CuIn2 (space group I41/acd) by r²SCAN+D3(BJ) -> near-Fermi-level density of states (DOS, window half-width ≈ 0.4 eV) 0.275 states/eV per atom
tetragonal Sc4NiIn3 (space group P4/mmm, no. 123), Ga_In defect (site 1 of 2), substituted fraction x = 1/12 by PBEsol -> near-Fermi-level density of states (DOS, window half-width ≈ 0.4 eV) 0.706 states/eV per atom, spin polarization near EF 6.98 %, largest local magnetic moment (spin contribution) 0.271 μ_B
tetragonal CrRuIr6 (space group P4/mmm, no. 123) by r²SCAN-L -> near-Fermi-level density of states (DOS, window half-width ≈ 0.4 eV) 0.942 states/eV per atom, spin polarization near EF 6.56 %, largest local magnetic moment (spin contribution) 2.097 μ_B
tetragonal Y4LuP5 (space group I4/m, no. 87) by r2SCAN -> near-Fermi-level density of states (DOS, window half-width ≈ 0.4 eV) 0.084 states/eV per atom
Fe3Co4NiB4 (space group Amm2), Cu substituting for Co (next to 4 B, 2 Co and 9 Fe), 1 in 12 by HSE06 -> near-Fermi-level density of states (DOS, window half-width ≈ 0.4 eV) 0.245 states/eV per atom, spin polarization near EF -6.87 %, M_tot per cell 45.02 μ_B, largest local magnetic moment (spin contribution) 3.053 μ_B
rock-salt ScS (space group Fm-3m) by SG4 -> near-Fermi-level density of states (DOS, window half-width ≈ 0.4 eV) 0.518 states/eV per atom
trigonal Pt2In3 (space group P-3m1, no. 164) by MS0 -> near-Fermi-level density of states (DOS, window half-width ≈ 0.4 eV) 0.223 states/eV per atom
tetragonal Nb2PtPd9 (space group P4/mmm, no. 123), Au_Pd defect (site 3 of 4), substituted fraction x = 1/18 by HSE12s -> near-Fermi-level density of states (DOS, window half-width ≈ 0.4 eV) 0.437 states/eV per atom
hexagonal PuCl3 (plutonium trichloride) (space group P6_3/m, no. 176), Ca_Pu defect, substituted fraction x = 1/6 by r2SCAN (remark: doubtful) -> near-Fermi-level density of states (DOS, window half-width ≈ 0.4 eV) 0.520 states/eV per atom, spin polarization near EF 100 %
Ag5Sn (space group R32), Pb substituting for Sn, 25% Pb by r²SCAN+SOC -> near-Fermi-level density of states (DOS, window half-width ≈ 0.4 eV) 0.279 states/eV per atom
tetragonal K2OsBr6 (potassium hexabromoosmate) (space group I4/m, no. 87), Ru_Os defect, substituted fraction x = 1/4 by r2SCAN -> near-Fermi-level density of states (DOS, window half-width ≈ 0.4 eV) 0.349 states/eV per atom, spin polarization near EF -98.81 %, M_tot per cell 8 μ_B, largest local magnetic moment (spin contribution) 1.474 μ_B
cubic YZrZn4 (space group F-43m, no. 216), V_Zr^0 defect, 24-atom host supercell by PBEsol -> near-Fermi-level density of states (DOS, window half-width ≈ 0.4 eV) 0.811 states/eV per atom
6R-tantalum diselenide, Co_Ta defect (site 2 of 2), substituted fraction x = 1/8 by HSE06 -> near-Fermi-level density of states (DOS, window half-width ≈ 0.4 eV) 0.254 states/eV per atom
rhombohedral Hf6Zn5CoN2 (space group R-3m, no. 166), far configuration by LDA -> near-Fermi-level density of states (DOS, window half-width ≈ 0.4 eV) 0.563 states/eV per atom
hexagonal IrZnIn2 (space group P6_3/mmc, no. 194), V_In^0 defect, 32-atom host supercell by AM05 -> near-Fermi-level density of states (DOS, window half-width ≈ 0.4 eV) 0.319 states/eV per atom
rhombohedral Ca2PtAl3 (space group R-3m, no. 166) by optB88-vdW -> near-Fermi-level density of states (DOS, window half-width ≈ 0.4 eV) 0.471 states/eV per atom